Computed values

## zincblende GaP, ruthenium dopant on a gallium site (Ru_Ga), 1×10²⁰ cm⁻³ of defects in the +1 charge state, neglecting phonon-carrier scattering
r2SCAN + T-matrix and Boltzmann transport results
remark: this method missed its lab check on dopants that give free carriers; the defect's scattering is probably a little low
avg. phonon-defect scattering rate (ΔIFC only, f = 0.5 THz): 0.0014 ns⁻¹
avg. phonon-defect scattering rate (ΔIFC only, f = 1 THz): 0.022 ns⁻¹
avg. phonon-defect scattering rate (ΔIFC only, f = 1.5 THz): 0.18 ns⁻¹
avg. phonon-defect scattering rate (ΔIFC only, f = 2 THz): 1.3 ns⁻¹
avg. phonon-defect scattering rate (ΔIFC only, f = 3 THz): 17 ns⁻¹

## beta-Ga₂O₃ (space group C2/m), lead dopant on a gallium site (Pb_Ga), octahedral Ga site, +1 charge state, free-carrier scattering neglected, defect concentration 1×10²⁰ cm⁻³
r2SCAN + T-matrix and Boltzmann transport results
remark: this method missed its lab check on dopants that give free carriers; the defect's scattering is probably a little low
avg. phonon-defect scattering rate (ΔIFC only, f = 1.5 THz): 0.71 ns⁻¹
avg. phonon-defect scattering rate (ΔIFC only, f = 2 THz): 3.0 ns⁻¹
avg. phonon-defect scattering rate (ΔIFC only, f = 3 THz): 27 ns⁻¹
avg. phonon-defect scattering rate (ΔIFC only, f = 4 THz): 43 ns⁻¹
avg. phonon-defect scattering rate (ΔIFC only, f = 6 THz): 46 ns⁻¹

## bixbyite In₂O₃ (space group Ia3̄), lanthanum dopant on an indium site (La_In), In(C2) site, q = +2, without phonon-carrier scattering, n_def = 1e20 cm⁻³
PBEsol (partly with r2SCAN force constants) + T-matrix and Boltzmann transport results
remark: the same calculation in r2SCAN missed its lab check on dopants that give free carriers; the defect's scattering is probably a little low; rough, as an atom is too loosely held to be harmonic
avg. phonon-defect scattering rate (ΔIFC only, f = 0.5 THz): 1.2 ns⁻¹
avg. phonon-defect scattering rate (ΔIFC only, f = 1 THz): 40 ns⁻¹
avg. phonon-defect scattering rate (ΔIFC only, f = 1.5 THz): 150 ns⁻¹
avg. phonon-defect scattering rate (ΔIFC only, f = 2 THz): 94 ns⁻¹
avg. phonon-defect scattering rate (ΔIFC only, f = 3 THz): 110 ns⁻¹
avg. phonon-defect scattering rate (ΔIFC only, f = 4 THz): 93 ns⁻¹

## ZnInGaO₄ (space group R3m), iron interstitial (Feᵢ), ordered configuration, +3 charge state, 5 unpaired spins, carrier scattering excluded, defect density 1e20 cm⁻³
PBEsol (partly with r2SCAN force constants) + T-matrix and Boltzmann transport results
remark: the same calculation in r2SCAN missed its lab check on dopants that give free carriers; the defect's scattering is probably a little low; leaves out scattering by the defect's spin or reorientation; the real, disordered material conducts heat much less well
avg. phonon-defect scattering rate (ΔIFC only, f = 0.5 THz): 0.081 ns⁻¹

## zincblende InP (space group F4̄3m), gold interstitial (Auᵢ), 1×10²⁰ cm⁻³ of defects in the +1 charge state, neglecting phonon-carrier scattering
r2SCAN + T-matrix and Boltzmann transport results
remark: this method missed its lab check on dopants that give free carriers; the defect's scattering is probably a little low
avg. phonon-defect scattering rate (ΔIFC only, f = 0.5 THz): 0.060 ns⁻¹
avg. phonon-defect scattering rate (ΔIFC only, f = 1 THz): 2.5 ns⁻¹
avg. phonon-defect scattering rate (ΔIFC only, f = 1.5 THz): 75 ns⁻¹
avg. phonon-defect scattering rate (ΔIFC only, f = 2 THz): 68 ns⁻¹
avg. phonon-defect scattering rate (ΔIFC only, f = 3 THz): 87 ns⁻¹

## zinc-blende GaAs (space group F-43m), W on Ga's site, neutral, 1 unpaired electron, 1e20 defects/cm³
HSE06 (partly with r2SCAN force constants) + T-matrix and Boltzmann transport results
remark: the same calculation in r2SCAN missed its lab check; leaves out scattering by the defect's spin or reorientation; from a small supercell, whose images affect the defect strongly; the force constants are rough
avg. phonon-defect scattering rate (ΔIFC only, f = 0.5 THz): 0.038 ns⁻¹
avg. phonon-defect scattering rate (ΔIFC only, f = 1 THz): 0.60 ns⁻¹
avg. phonon-defect scattering rate (ΔIFC only, f = 1.5 THz): 3.5 ns⁻¹
avg. phonon-defect scattering rate (ΔIFC only, f = 2 THz): 17 ns⁻¹
avg. phonon-defect scattering rate (ΔIFC only, f = 3 THz): 56 ns⁻¹
avg. phonon-defect scattering rate (ΔIFC only, f = 4 THz): 4.0 ns⁻¹

## zincblende GeSi (space group F4̄3m), gold interstitial (Auᵢ), ordered host, 1×10²⁰ defects per cm³ in charge state +1, excluding free-carrier scattering
HSE06 (partly with r2SCAN force constants) + T-matrix and Boltzmann transport results
remark: the same calculation in r2SCAN missed its lab check on dopants that give free carriers; the real, disordered material conducts heat much less well; rough, as an atom is too loosely held to be harmonic
avg. phonon-defect scattering rate (ΔIFC only, f = 0.5 THz): 0.011 ns⁻¹
avg. phonon-defect scattering rate (ΔIFC only, f = 1 THz): 0.19 ns⁻¹
avg. phonon-defect scattering rate (ΔIFC only, f = 1.5 THz): 1.3 ns⁻¹
avg. phonon-defect scattering rate (ΔIFC only, f = 2 THz): 12 ns⁻¹
avg. phonon-defect scattering rate (ΔIFC only, f = 3 THz): 96 ns⁻¹
avg. phonon-defect scattering rate (ΔIFC only, f = 4 THz): 97 ns⁻¹

## cubic BAs, chlorine interstitial (Clᵢ), 1×10²⁰ cm⁻³ of defects in the +1 charge state, neglecting phonon-carrier scattering
PBEsol (partly with r2SCAN force constants) + T-matrix and Boltzmann transport results
remark: the same calculation in r2SCAN missed its lab check on dopants that give free carriers; from a small supercell, whose images affect the defect strongly; rough, as an atom is too loosely held to be harmonic
avg. phonon-defect scattering rate (ΔIFC only, f = 1.5 THz): 0.45 ns⁻¹
avg. phonon-defect scattering rate (ΔIFC only, f = 2 THz): 2.8 ns⁻¹
avg. phonon-defect scattering rate (ΔIFC only, f = 3 THz): 77 ns⁻¹
avg. phonon-defect scattering rate (ΔIFC only, f = 4 THz): 54 ns⁻¹
avg. phonon-defect scattering rate (ΔIFC only, f = 6 THz): 60 ns⁻¹
avg. phonon-defect scattering rate (ΔIFC only, f = 8 THz): 72 ns⁻¹

## wurtzite GaN (space group P63mc), Au on Ga's site, charge -2, no free-carrier scattering, 1e20 defects/cm³
r2SCAN + T-matrix and Boltzmann transport results
remark: this method missed its lab check on dopants that give free carriers; the defect's scattering is probably a little low
avg. phonon-defect scattering rate (ΔIFC only, f = 1 THz): 0.17 ns⁻¹
avg. phonon-defect scattering rate (ΔIFC only, f = 1.5 THz): 1.1 ns⁻¹
avg. phonon-defect scattering rate (ΔIFC only, f = 2 THz): 30 ns⁻¹
avg. phonon-defect scattering rate (ΔIFC only, f = 3 THz): 98 ns⁻¹
avg. phonon-defect scattering rate (ΔIFC only, f = 4 THz): 93 ns⁻¹
avg. phonon-defect scattering rate (ΔIFC only, f = 6 THz): 85 ns⁻¹

## wurtzite AlN, nickel dopant on an aluminum site (Ni_Al), charge state -1, 2 unpaired electrons, free-carrier scattering neglected, defect concentration 1 × 10²⁰ cm⁻³
PBEsol (partly with r2SCAN force constants) + T-matrix and Boltzmann transport results
remark: the same calculation in r2SCAN missed its lab check on dopants that give free carriers; the defect's scattering is probably a little low; leaves out scattering by the defect's spin or reorientation; from a small supercell, whose images affect the defect strongly; sensitive to a small gap between the defect's levels
avg. phonon-defect scattering rate (ΔIFC only, f = 2 THz): 1.6 ns⁻¹
avg. phonon-defect scattering rate (ΔIFC only, f = 3 THz): 12 ns⁻¹
avg. phonon-defect scattering rate (ΔIFC only, f = 4 THz): 67 ns⁻¹
avg. phonon-defect scattering rate (ΔIFC only, f = 6 THz): 120 ns⁻¹
avg. phonon-defect scattering rate (ΔIFC only, f = 8 THz): 94 ns⁻¹
avg. phonon-defect scattering rate (ΔIFC only, f = 12 THz): 78 ns⁻¹

## 3C-SiC (space group F-43m), Sn on C's site, charge +2, 2 unpaired electrons, no free-carrier scattering, 1e20 defects/cm³
HSE06 (partly with r2SCAN force constants) + T-matrix and Boltzmann transport results
remark: the same calculation in r2SCAN missed its lab check on dopants that give free carriers; the defect's scattering is probably a little low; leaves out scattering by the defect's spin or reorientation; rough, as its electronic state depends on the k-points
avg. phonon-defect scattering rate (ΔIFC only, f = 2 THz): 0.61 ns⁻¹
avg. phonon-defect scattering rate (ΔIFC only, f = 3 THz): 3.6 ns⁻¹
avg. phonon-defect scattering rate (ΔIFC only, f = 4 THz): 15 ns⁻¹
avg. phonon-defect scattering rate (ΔIFC only, f = 6 THz): 250 ns⁻¹
avg. phonon-defect scattering rate (ΔIFC only, f = 8 THz): 260 ns⁻¹
avg. phonon-defect scattering rate (ΔIFC only, f = 12 THz): 140 ns⁻¹

## zincblende AlP (space group F4̄3m), boron interstitial (Bᵢ), 1×10²⁰ cm⁻³ of defects in the +1 charge state, neglecting phonon-carrier scattering
HSE06 (partly with r2SCAN force constants) + T-matrix and Boltzmann transport results
remark: the same calculation in r2SCAN missed its lab check on dopants that give free carriers; the defect's scattering is probably a little low; from a small supercell, whose images affect the defect strongly
avg. phonon-defect scattering rate (ΔIFC only, f = 1 THz): 0.28 ns⁻¹
avg. phonon-defect scattering rate (ΔIFC only, f = 1.5 THz): 2.0 ns⁻¹
avg. phonon-defect scattering rate (ΔIFC only, f = 2 THz): 12 ns⁻¹
avg. phonon-defect scattering rate (ΔIFC only, f = 3 THz): 200 ns⁻¹
avg. phonon-defect scattering rate (ΔIFC only, f = 4 THz): 92 ns⁻¹
avg. phonon-defect scattering rate (ΔIFC only, f = 6 THz): 71 ns⁻¹